When Li2AgSb [F-43m, No. 216] is calculated with r²SCAN, the electron–LO-phonon coupling constant αe is 0.175, the electron-polaron binding energy Eb is 4.8 meV, the electron polaron effective mass is 0.073 m_0, the Fröhlich coupling constant α for holes is 0.339, the h⁺ polaron binding energy is 9.3 meV and the m* (hole polaron) is 0.24 m_0.